{"formula": "Cu2Cd Laves phase", "sg": "P63/mmc, no. 194", "xc": "r²SCAN", "plasma energy ħω_p [eV]": 6.92, "root mean square (RMS) electron velocity on the Fermi surface [×10⁵ m/s]": 8.80, "ρλ [×10⁻¹⁶ Ω m²]": 9.74, "smallest principal plasma frequency [eV]": 6.33, "largest principal plasma frequency [eV]": 7.20, "ρλ product along the best axis [×10⁻¹⁶ Ω m²]": 9.18}